Computed values

According to hybrid DFT (HSE06), Pb(C₃H₂O₂N₃)Br·H₂O [#33] has a calculated direct band gap of 4.42 eV, a calculated E_g^SOC of 4.18 eV, a crystal density of 3.47 g cm⁻³ and an energy relative to competing phases of 130 meV atom⁻¹. According to DFT (r2SCAN), ScCrOTe2 [P-1] has an average volume per atom of 22 Å3/atom. According to linear response in r²SCAN, TiSi2-type TiGe₂ has a λ_e-ph of 0.30. At the DFT (r2SCAN) level, Cd2InMo3Se8 [R-3m] shows a minimum optical vibrational frequency of 60 cm⁻¹. At the DFT (r2SCAN) level, Li₂AgIn [#216] shows a ΔE_f of -0.3 eV per atom. According to DFT (r2SCAN), Mn₈Rh [#139] has a largest atom-resolved magnetic moment of 3.68 Bohr magnetons, a saturation magnetization of 0.00 T, an absolute spin polarisation at the Fermi level of 11 % and a lowest energy among non-FM spin configurations, referenced to FM of -270 meV per magnetic atom. At the r²SCAN+rVV10 level, PrNd₆Se₈ [#225] (remark: 4f moments left out) shows a net magnetization of 0.0 Bohr magnetons per atom. According to DFT (r2SCAN), BeGeAs2 [I-42d] has a net magnetization of 0.0 Bohr magnetons per atom. According to DFT (r2SCAN), the (010) surface of Sc3IrC4 [C2/m] has a work function Φ of 2.0 eV. At the Boltzmann equation in the hybrid HSE06 level, BeZnSi₂P₄ [#121] shows an off-diagonal fraction κ_OD/κ_L at 300 K from phonon Boltzmann transport at the HSE06 level of 0.24 %, a highest-to-lowest directional ratio of lattice thermal conductivity κ_l at 300 K obtained by solving the BTE with HSE06 of 1.16, a smallest principal value of the HSE06 BTE lattice thermal conductivity tensor at 300 K of 44.10 W/(m K), an average phonon linewidth-to-frequency ratio at 300 K from the Boltzmann transport equation with HSE06 of 0.36 % and an average lattice thermal conductivity at 300 K (HSE06) of 48.8 W/(m K). According to hybrid DFT (HSE06), GaAlAsP [#160] (temperature: 300) has a lattice thermal conductivity along the most conductive direction at 300 K from the Boltzmann transport equation with HSE06 of 53.05 W/(m K), an average lattice thermal conductivity without isotope scattering at 300 K from the Boltzmann transport equation using HSE06 of 52.38 W/(m K), a fraction of the scattering of heat-carrying phonons arising from four-phonon (4ph) processes in an HSE06 Boltzmann transport calculation at 300 K of 8.2 %, a Λ at κ_cum/κ_L = 0.5 (HSE06 phonon BTE, 300 K) of 290.2 nm, a lattice thermal conductivity along the a axis at 300 K from the Boltzmann transport equation with HSE06 of 53.05 W/(m K) and a bb component of the lattice thermal conductivity tensor at 300 K (BTE with HSE06 force constants) of 53.05 W/(m K). At the r²SCAN's bands fitted to HSE06's (with spin-orbit coupling) level, La3SbN2 [P21/m] (temperature: 600, bands: hse06, carriers: electrons, doping: 19) shows an input bandgap (HSE06+SOC) of 1.31 eV. According to the bands' velocities (r²SCAN, with PBEsol's spin-orbit correction), SrPt₃As [#99] has a r2SCAN plasma frequency of 4.39 eV. At the Boltzmann equation in r²SCAN+U level, VP₂O₇ [#15] (remark: without scattering by spins) shows a lattice thermal conductivity anisotropy κ_max/κ_min at 600 K (r2SCAN+U, BTE) of 1.28, a minimum over directions of the lattice thermal conductivity κ_l at 600 K from Boltzmann transport using r2SCAN with a Hubbard U correction of 3.58 W/(m K) and an average lattice thermal conductivity at 600 K (r2SCAN+U) of 3.93 W/(m K). According to strained cells' stresses (r²SCAN+rVV10), Mg₄GeSi [#166] (temperature: 300, bands: hse06, carriers: electrons, doping: 19) has a P-wave modulus M as provided to AMSET of 125 GPa. At the DFT (r2SCAN) level, Ca3N2 [P-3m1] shows a ΔE_f of -0.9 eV per atom. Measurements on Ca3N2 (Ia-3) find a formation enthalpy of -103.2 kcal/mol. According to hybrid DFT (HSE06), NaAlTi₃O₈ [#8] has a calculated direct band gap of 4.52 eV, a crystal density of 3.85 g cm⁻³ and an energy relative to competing phases of 10 meV atom⁻¹. According to phonons at Γ and the response to a field (r²SCAN+rVV10), MgHgCd₂Se₄ [#121] has an AMSET input static dielectric constant ε_0 of 11.1 and an effective polar-mode energy E_po of 19 meV. According to DFT (r2SCAN), ScNiSi [#62] has a net magnetization of 0.0 Bohr magnetons per atom. At the r²SCAN+rVV10 level, Cu₂ZnGeTe₂S₂ [#42] shows a crystal density of 5.44 g cm⁻³, an energy relative to competing phases of 85 meV atom⁻¹ and an E_coh per atom of 3.47 eV per atom. At the DFT (r2SCAN) level, BaSeO₄ [#62] shows a calculated Kane energy at the minimum direct band gap of 0.10 eV. According to r²SCAN with independent particles and HSE06's gap, at long wavelengths, Mo₂Te₃Se [#156] has a long-wavelength birefringence in the independent-particle approximation of 0.741 and a n(0) (IPA) of 3.90. According to hybrid DFT (HSE06), Zn₃(PO₄)₂ [#15] has a calculated direct band gap of 5.63 eV. According to DFT (r2SCAN), the (001) face of tetragonal MoB has a surface formation energy of 2.9 J/m^2.